[r²SCAN] amorphous oxide of In and Ga in the atomic ratio 2:1, In atom (bonded to 6 O; 3.72 Å from the defect) at an O vacancy (charge +2; the missing O was bonded to 2 In and 1 Ga; nearest metals Ga at 1.9 Å, In at 2.5 Å, In at 2.8 Å, In at 3.2 Å and In at 3.6 Å) (remark: not checked against measurements; a learned potential made the glass; includes a lasting rearrangement of the glass; without the cell's charged background, about 0.2 eV higher per unit of positive charge; with the core hole its sign may differ): initial-state In 1s binding-energy shift (relative to its element's mean in the defect-free film) = -0.26 eV, initial-state In 1s binding-energy shift (relative to the same atom without the defect) = -0.16 eV